Calculated properties

BaMg4Ga2Pb intermetallic (P4/mmm, #123) was studied in r²SCAN, where its V/N equals 26.1 Å3/atom. strontium tin vanadium oxide (SrSnV2O8) (P-3m1, #164) was studied in MACE-MPA-0 (machine-learned potential), where its V/N equals 16.2 Å3/atom. Ga4AlP2Sb3 (Cm, #8) was studied in PET-MAD-S 1.6 (machine-learned potential), where its V/N equals 25.2 Å3/atom. Within PET-OMat-S (machine-learned potential), CuAg intermetallic (P-3m1, #164) is found to have a V/N of 15.0 Å3/atom. Within SOGGA11, CaAlPO (P63mc) is found to have a V/N of 18.2 Å3/atom. Nb4Co3Ir intermetallic (I4/mmm, #139) (-1.5% uniaxial strain along [110]) was studied in r2SCAN+SOC, where its V/N equals 14.4 Å3/atom. Within LDA, strontium titanium fluoride (SrTiF5) (C2/c, #15) is found to have a V/N of 15.3 Å3/atom. Within r²SCAN, Ag2Ga2SSe3 (C2) is found to have a V/N of 23.9 Å3/atom. CaSe (P63/mmc) was studied in PBEsol, where its V/N equals 25.6 Å3/atom. beryllium cadmium zinc selenide (BeCdZn2Se4) (R3m, #160) was studied in PBEsol, where its V/N equals 22.3 Å3/atom. ytterbium tungsten oxide (YbWO4) (Cmmm, #65) was studied in PBEsol (remark: doubtful), where its V/N equals 12.7 Å3/atom. Within HSE06, ZnIr2Sn2 (C2/m) is found to have a V/N of 18.0 Å3/atom. Within LDA, WRu5 intermetallic (P-62m, #189) is found to have a V/N of 13.4 Å3/atom. Within PBEsol, magnesium tin phosphide (MgSn2P2) (Cmc21, #36) is found to have a V/N of 23.8 Å3/atom. HfNbTa2C4 (P2/m) was studied in r²SCAN, where its V/N equals 11.4 Å3/atom. InAl2As2Sb (Pm) was studied in PBEsol, where its V/N equals 26.3 Å3/atom.